Compound  Symmetry  System  experimental value  Method  Result
AsBBaPt2  I4mm  -  -  PBEsol  lowest zone-center optical phonon frequency (negative if imaginary) -41.38 cm-1
SrMg6Al2  P4/mmm  -  -  PBEsol  lowest zone-center optical phonon frequency (negative if imaginary) 100.6 cm-1
AcClS  F-43m  biaxial ε∥ = -1%, (111) plane  -  BEEF-vdW  lowest zone-center optical phonon frequency (negative if imaginary) 142.0 cm-1
F6GeLiRb  P312  [0001], [1-100] shear strain component = +2.4%  -  PBEsol  lowest zone-center optical phonon frequency (negative if imaginary) 59.96 cm-1; ε∞ (isotropic average) 1.938; polarization-averaged long-wavelength refractive index 1.392
As3SSc4  Cmmm  biaxial ε∥ = -2%, (001) plane  -  HSE06  lowest zone-center optical phonon frequency (negative if imaginary) 116.0 cm-1
Ta3Pd  Pm-3n  -  -  r2SCAN  lowest zone-center optical phonon frequency (negative if imaginary) 81.72 cm-1
ZrSn2S4Se2  P3m1  at 1 GPa  -  PET-OMat-S+D3(BJ) (machine-learned potential)  lowest zone-center optical phonon frequency (negative if imaginary) 28.07 cm-1
CoNiSi2Zr  I-4m2  +2% uniaxial deformation along [001], cell otherwise fixed  -  HSE06  lowest zone-center optical phonon frequency (negative if imaginary) 161.6 cm-1
CdNaRbTe2  I-4m2  -  -  PBEsol  lowest zone-center optical phonon frequency (negative if imaginary) 45.45 cm-1
AsCTi2  R3m  -  -  SevenNet-0 (machine-learned potential)  lowest zone-center optical phonon frequency (negative if imaginary) 152.5 cm-1
C2MoTa  P-6  -  -  PBEsol  lowest zone-center optical phonon frequency (negative if imaginary) 100.6 cm-1; ρab (phonon-limited, 300 K) 74.75 uOhm cm; e-ph resistivity at room temperature (I ∥ c) 80.65 uOhm cm; dimensionless electron–phonon coupling λel-ph 0.813; electron mean free path λ (300 K) 2.727 nm
CdCu2SeSnTe3  Cm  +1.5% strain applied along the [010] axis  -  MACE-MPA-0 (machine-learned potential)  lowest zone-center optical phonon frequency (negative if imaginary) 44.61 cm-1
rock-salt CTi  -  +1% strain applied along the [111] axis  -  MEAM (force field)  lowest zone-center optical phonon frequency (negative if imaginary) 692.7 cm-1
AgCoP  P4/nmm  -  -  PET-OMat-S (machine-learned potential)  lowest zone-center optical phonon frequency (negative if imaginary) 72.44 cm-1
zinc-blende InSb  F-43m  +1.5% biaxial strain in the (111) plane  InSb (F-43m): thermal conductivity 18 W/(m K) (1e+17 carriers per cm³, 273 K, n-type); unstrained InSb (F-43m): thermal conductivity 0.166 W/(cm K) (298 K); unstrained InSb (zincblende, F-43m): thermal conductivity 18 W/(m K) (298 K)  PBEsol  lowest zone-center optical phonon frequency (negative if imaginary) 167.7 cm-1; directionally averaged lattice thermal conductivity κL at room temperature 13.08 W m-1 K-1; basal-plane (⊥ c) lattice thermal conductivity at room temperature 13.00 W m-1 K-1; lattice thermal conductivity κL along c at room temperature 13.24 W m-1 K-1; mean phonon thermal conductivity κph at room temperature, excluding phonon-isotope scattering 13.16 W m-1 K-1
Al3CuLiNiY3  P-6  -  -  PET-OMat-S (machine-learned potential)  lowest zone-center optical phonon frequency (negative if imaginary) 103.8 cm-1